Simulation summary

formula  symmetry  system  functional  remark  result
CuEuSb  P6_3/mmc, hexagonal  neutral Sb self-interstitial (Sb_{i}), 24-atom cell  HSE12  doubtful  DOS within ~0.4 eV of EF 0.214 states/eV per atom
Ir2Y5  P-1, triclinic  Pd substitutional on Ir (Pd_{Ir}), 1 in 8  r2SCAN+SOC  -  DOS within ~0.4 eV of EF 0.946 states/eV per atom
Pd2Co3  P3m1, trigonal  Fe substitutional on Co (Fe_{Co}) (site 6 of 6), 16.7% Fe  DFT (LDA)  -  DOS within ~0.4 eV of EF 1.002 states/eV per atom; spin polarisation in the vicinity of the Fermi level -49.46 %; total magnetic moment per cell 12.51 μB; largest single-site spin moment (m_max) 2.846 μB
Sc4AsSe3  I4/mmm, tetragonal  -  DFT-HSE06  -  DOS within ~0.4 eV of EF 0.369 states/eV per atom
Pt8Y3Ca  P3m1, trigonal  neutral Y-on-Pt antisite defect (Y_{Pt}) (site 4 of 4), 36-atom cell  r2SCAN+rVV10+SOC  -  DOS within ~0.4 eV of EF 0.559 states/eV per atom
In2IrO6  Pnnm, orthorhombic  neutral O vacancy defect (Vac_{O}) (next to 1 Ir), 36-atom cell  HISS  doubtful: the run may have ended in a false, metastable or unconverged electronic or spin state  DOS within ~0.4 eV of EF 0.187 states/eV per atom
Ba2AgAuAs2  P-6m2  neutral Ag vacancy, 24-atom cell  DFT-HSE06  -  DOS within ~0.4 eV of EF 0.177 states/eV per atom
Pb2IrLiO6  R3, rhombohedral  -  DFT-PBEsol  -  DOS within ~0.4 eV of EF 0.382 states/eV per atom
Rh9BiP5  P2  far pair  r2SCAN-L  -  DOS within ~0.4 eV of EF 0.426 states/eV per atom
Ga6Cu4Y  P-6m2, hexagonal  -  DFT-PBEsol  -  DOS within ~0.4 eV of EF 0.320 states/eV per atom
Sc3PTe  P2_1/m, monoclinic  -  HISS  -  DOS within ~0.4 eV of EF 0.513 states/eV per atom
IrRuLaP2  P4/nmm, tetragonal  -  DFT-r2SCAN  -  DOS within ~0.4 eV of EF 0.341 states/eV per atom
Sc2CoGa  P4/mmm  Rh substituting for Co, 1 in 8  DFT-HSE06  -  DOS within ~0.4 eV of EF 0.352 states/eV per atom; spin polarisation in the vicinity of the Fermi level 20.06 %; total magnetic moment per cell 7.835 μB; largest single-site spin moment (m_max) 1.796 μB
SnCu3  P6_3/mmc, hexagonal  -  r2SCAN+SOC  -  DOS within ~0.4 eV of EF 0.254 states/eV per atom
VWMoRu  F-43m  Hf substituting for V, 1 in 8  DFT-r2SCAN  -  DOS within ~0.4 eV of EF 0.881 states/eV per atom
Y4Pd3Cu  Pmm2  neutral Pd interstitial, 32-atom cell  DFT-HSE06  -  DOS within ~0.4 eV of EF 0.550 states/eV per atom